Simulation summary

With r²SCAN, we obtain for La2Pd4CuSi3 (P-4m2) (remark: metallic, and in good metals electrons carry most of the heat) a bulk over shear modulus of 3.66, a longitudinal sound speed of 4.73 km/s, a transverse sound speed of 2.12 km/s, a mean sound speed of 2.39 km/s, a Debye temperature of 269 K and a minimum lattice thermal conductivity of 0.72 W/(m K).
With r2SCAN+U+rVV10, we obtain for Cl7 Mo2 N1 (No. 2) a bulk over shear modulus of 2.09, a longitudinal sound speed of 2.64 km/s, a transverse sound speed of 1.43 km/s, a mean sound speed of 1.59 km/s, a Debye temperature of 161 K and a minimum lattice thermal conductivity of 0.35 W/(m K).
Calculations on Sr3Cu2TaO9 (P-3m1) with r²SCAN (remark: metallic, and in good metals electrons carry most of the heat) yield a bulk over shear modulus of 1.88, a longitudinal sound speed of 6.34 km/s, a transverse sound speed of 3.54 km/s, a mean sound speed of 3.94 km/s, a Debye temperature of 515 K and a minimum lattice thermal conductivity of 1.4 W/(m K).
With r²SCAN, we obtain for O3 W1 (No. 57) a bulk over shear modulus of 2.26, a longitudinal sound speed of 6.09 km/s, a transverse sound speed of 3.22 km/s, a mean sound speed of 3.59 km/s, a Debye temperature of 444 K and a minimum lattice thermal conductivity of 1.2 W/(m K). Experiment gives O3 W1 (phase not stated) a Debye temperature of 380 K (1 to 55 K, calorimetric, heat capacity).